a-Si$_3$N$_4$ with 4.3 NH$_2$/nm² and 4.3 NH/nm², reaction N-H* + MoO2Cl2 → N-MoO2Cl* + HCl at a full inhibitor layer of pinacolborane (bound by HBpin + H* → BC6H12O2* + H2; 1.7 per nm²), less one molecule per cell,, 1.16 nm² cell, gas at 10 Pa | transition-state theory on r2SCAN+rVV10 (remark: not checked against measurements; its edge-sharing tetrahedra may be unusually reactive; one patch of a glass that a learned potential made; the slab has a lower form; with estimated vibrations) | decadic logarithm of the rate constant for release of the gaseous product from the surface in s⁻¹ at 400 °C: 11.6 | log10 of the fraction of impinging molecules that react at 400 °C: -2.9